Crystal, Space group, System, Method, Remark, Substitution energy [eV]
V₃Al₂C, P4₁32, "B_C, 1 in 4", PET-OMAD-S (machine-learned potential), -, 0.52
SnGe2Si9, Cm, "Ga substituting for Sn, 1 in 4", r²SCAN, -, -0.08
TaNb2W5, I4/mmm, "Mo substituting for Ta, 1 in 4", r2SCAN-L, -, 0.06
Pb6SnS7, Immm, "Cl substituting for S (site 4 of 4), 1 in 14", TM, doubtful: it includes the strain energy of another functional's geometry, -0.16
CdZn3Se4, Amm2, "Te substituting for Se (next to 2 Cd and 2 Zn), 1 in 16", MS1, doubtful: it includes the strain energy of another functional's geometry, 0.73
magnesium hexafluorotitanate, R3̄, "Zr_Ti, 1 in 4", PET-OMat-S (machine-learned potential), -, -1.72
LaNiGe₃, I4mm, "Si_Ge (5-fold site), 1 in 15", r2SCAN+SOC, doubtful: it includes the strain energy of another functional's geometry, -0.01
MnCo2Sn, Fm-3m, "Pt substituting for Co, 1 in 16", r²SCAN, -, -1.03
Nb2Ga3Al3, P-4m2, "Ta substituting for Nb, 1 in 8", HSE, doubtful: it includes the strain energy of another functional's geometry, 0.56
Ti₄Cu₃Al, P4mm, "Hf_Ti (site 2 of 4), 1 in 16", PET-MAD-S 1.6 (machine-learned potential), -, 0.06
BaHf₄S₈, R3̄m, "Cl_S (site 2 of 2), 1 in 16", optPBE-vdW, doubtful: it includes the strain energy of another functional's geometry, 0.50
Zr₃Co₂PtAl₃, P6̄2m, "Ru_Co, 1 in 6", HSE, -, -1.02
SrNi2Al9, P6/mmm, "Pd substituting for Ni, 1 in 12", LDA, doubtful: it includes the strain energy of another functional's geometry, 0.02
Y2CuGa, P4/mmm, "Sn substituting for Ga, 1 in 8", AM05, doubtful: it includes the strain energy of another functional's geometry, -0.13
Ge₂Si₃, I4̄m2, "Sn_Si (site 2 of 3), 1 in 18", WC, doubtful: it includes the strain energy of another functional's geometry, 0.43
Ni₆BSi₂, P31m, "Ge_Si, 1 in 6", r²SCAN, -, 0.86
Y6BiP2Te3, P-1, "Gd substituting for Y (next to 1 Bi, 2 P and 3 Te), 1 in 18", HSE, -, 0.11
Y5NiSe4, I4/m, "S substituting for Se, 1 in 12", r²SCAN, -, -0.41
Hf₄ZrS₈Te₂, P3m1, "As_S (site 2 of 8), 1 in 24", rev-vdW-DF2, doubtful: it includes the strain energy of another functional's geometry, 2.78
TaMoN, P4/nmm, "Ca_Ta, 1 in 8", r²SCAN, -, 0.32
Mg₂LaPt₂, I4/mmm, "Co_Pt, 1 in 10", r2SCAN+rVV10, -, 2.98
Ir₂Co₃, I4/mmm, "Pd_Ir, 1 in 10", r²SCAN, doubtful, 0.24
D022 NbPd3, I4/mmm, "Ga substituting for Nb, 1 in 9", HSE, -, -0.18
TaPt₃S₄Se₄, P3m1, "I_S (site 4 of 4), 1 in 12", HSE06+D3(BJ), -, 0.37
Sn₆GeSi₅, Pm, "Ga_Si (site 3 of 5), 1 in 10", GGA-PBEsol, -, -0.16
SrMoN₃, P1, "Se_N (site 4 of 6), 1 in 18", r²SCAN, -, 0.82
LiNbO3-type zinc metatitanate, -, "Pd_Ti, 1 in 8", HSE, -, 9.09
calcium tungsten oxide, I4₁/amd, "N_O, 1 in 24", r2SCAN+rVV10, doubtful: it includes the strain energy of another functional's geometry, 5.26
zinc-blende mercuric sulfide, -, "As_Hg, 1 in 27", LDA, doubtful: it includes the strain energy of another functional's geometry, 1.42
AgAl₃As₂Te₂, P4̄m2, "I_Te, 1 in 8", vdW-DF2, doubtful: it includes the strain energy of another functional's geometry, 0.81
K₃Na₂I₅, Immm, "Te_I (next to 4 K and 2 Na), 1 in 15", r2SCAN+D3(BJ)-ATM, doubtful: it includes the strain energy of another functional's geometry, 2.72
Ti₂AgAl₃, P3m1, "Hf_Ti (site 2 of 2), 1 in 8", r2SCAN+SOC, doubtful: it includes the strain energy of another functional's geometry, 0.22